Simulation summary

Formula  Space group  Case  Method  Volume [Å³/atom]
BaSrCuAg  No. 216  -  MS2  30
YSeI  No. 59  -  r2SCAN+D3(BJ)  35
ordered In0.5Al0.5Sb  No. 160  +1.6% strain applied along the [11-20] axis  optB86b-vdW  33
CaNb2Pt2  No. 139  -  rVV10  21